Calculated properties

When ScPt5Al2 in I4/mmm is calculated with r²SCAN, the heat of formation is -1.14 eV per atom.
When inverse perovskite La3InO is calculated with r²SCAN, the heat of formation is -1.59 eV per atom.